Simulation summary

## (110)-oriented silicon with hydrogen surface termination outside the reaction site, band of the rock of GeH3 bonded to Ge (4 modes per cell) at the reacting site after the step Ge2H6(g) → GeH3* + GeH3* (at two bonded surface atoms (bare Ge and bare Ge)), simulation cell of 1.3 nm²
r2SCAN+rVV10 results
remark: the product may have lower forms
harmonic wavenumber of the band's lowest mode: 458 cm-1
harmonic wavenumber of the band's highest mode: 480 cm-1